DFT results

DFT-r2SCAN predicts that intermetallic HfAu3 in No. 139 has a mean density of states in a window of roughly ±0.2 eV centred on EF of 0.442 states/eV per atom, a mean magnitude of the group velocity on the Fermi surface of 6.643 10⁵ m/s, an isotropically averaged Drude plasma energy of 5.614 eV, an in-plane Drude plasma frequency of 6.006 eV, a free-carrier plasma energy in the c direction of 4.733 eV and a ⟨ρλ⟩ (orientational average) of 11.59 10⁻¹⁶ Ω m².
optB88-vdW predicts that beta-MoGe2 has a mean density of states in a window of roughly ±0.2 eV centred on EF of 0.282 states/eV per atom and a mean magnitude of the group velocity on the Fermi surface of 3.683 10⁵ m/s.
DFT-PBEsol gives intermetallic ZrAl2Ga in No. 123 (lattice parameters set to ZrZn2Ga values) a mean density of states in a window of roughly ±0.2 eV centred on EF of 0.431 states/eV per atom, a mean magnitude of the group velocity on the Fermi surface of 7.335 10⁵ m/s, an isotropically averaged Drude plasma energy of 6.929 eV, an in-plane Drude plasma frequency of 6.751 eV, a free-carrier plasma energy in the c direction of 7.274 eV and a ⟨ρλ⟩ (orientational average) of 9.165 10⁻¹⁶ Ω m².
AM05 gives InGa4AsSb4 in No. 160 a mean density of states in a window of roughly ±0.2 eV centred on EF of 0.043 states/eV per atom.